Computed values

formula	case	theory	remark	result
amorphous In-Ga-Zn-O (In:Ga:Zn = 2:1:2)	O atom (bonded to 1 In, 2 Ga and 1 Zn; to 2 Ga and 1 Zn without the defect; 2.87 Å from the defect) at an O vacancy holding one H (charge -1; as H on metal; the missing O was bonded to 3 In and 1 Ga; nearest metals Ga at 1.6 Å, In at 2.2 Å, In at 2.4 Å, In at 2.5 Å and Ga at 3.4 Å)	LAK on r2SCAN geometries	such values missed their lab check; a learned potential made the glass; it may ionize in a larger cell; metals trap two of the electrons, and in HSE06 such forms are almost never as stable as charge +1; includes a lasting rearrangement of the glass	nuclear quadrupole coupling constant C_Q of ¹⁷O 3.43 MHz
amorphous InGaZnO4 (cooled at 3 K/ps)	O atom (bonded to 1 In, 1 Ga and 2 Zn; 2.72 Å from the defect) at interstitial H (charge -1; as H on metal; nearest metals In at 1.9 Å, In at 2.0 Å, Ga at 2.7 Å, Ga at 2.8 Å and Zn at 3.0 Å)	r²SCAN	such values missed their lab check; a learned potential made the glass; usually not the lowest form at this charge	nuclear quadrupole coupling constant C_Q of ¹⁷O -3.52 MHz; EFG tensor asymmetry 0.86
SiO2/Si0.75Ge0.25(110) strained to Si	O atom (bonded to 2 Si at 1.61 to 1.62 Å with an angle of 153°; 2.5 Å from the defect's centre; 4.9 Å into the amorphous SiO2 from the interface) at an O vacancy (charge 0; 5.5 Å into the amorphous SiO2 from the interface) in a stack	HSE06 ΔSCF	atoms' shifts narrowly missed their lab check; one small model of the interface	ΔBE (O 1s, same atom, with defect minus without) -0.12 eV
SiMe3(OMe) adsorbed on amorphous HfO2 with 6.7 OH per nm²	coverage 0.84 per nm², intact	ωB97M-V//r2SCAN+rVV10	not checked against measurements; one small patch, and a learned potential made the glass	adsorption energy, defined as E(adsorbate/surface) − E(surface) − E(free adsorbate) -1.41 eV